Calculated properties

Crystal	Space group	Method	Remark	ΔE$_f$ [eV per atom]
BaSr$_2$Pd$_6$Sn$_3$	#12	PET-MAD-S 1.6 (machine-learned potential)	-	-0.7
SnCdHg$_3$S$_5$	#160	SevenNet-l3i5+D3(BJ) (machine-learned potential)	-	-0.3
HfTaTi2N2	Pm	r²SCAN	-	-1.3
ordered Sn$_2$Se$_{1.5}$S$_{1.5}$	#10	MACE-MPA-0 (machine-learned potential)	doubtful: it includes the strain energy of another functional's geometry	-0.3
In2GaSbAs2	Imm2	HSE06	doubtful: it includes the strain energy of another functional's geometry	-0.3
CaPdTe	#216	RPA@r2SCAN	-	-1.2
ordered Hg$_{0.5}$Zn$_{0.5}$Se$_{0.5}$Te$_{0.5}$	#156	r²SCAN	-	-0.4
YLaIrZn	#216	LAK	-	-0.6
Ti$_2$C	#60	LAK	-	-0.7
Ba$_2$AuSi	#160	MS-B86bl	-	-0.5
LiTaOsSn	#216	MS0	-	-0.3
CaPt$_5$Bi$_6$	#155	PET-OMat-S (machine-learned potential)	-	-0.1
ordered Mg$_{0.2}$Cd$_{0.4}$Hg$_{0.4}$Se	#44	r²SCAN	-	-0.7
Zr$_3$WN$_4$	#25	HSE06	doubtful: it includes the strain energy of another functional's geometry	-1.3
AlClIBr	P1	LDA	doubtful: it includes the strain energy of another functional's geometry	-1.4
Pb$_6$SnSe$_7$	#166	r2SCAN+rVV10	doubtful: it includes the strain energy of another functional's geometry	-0.6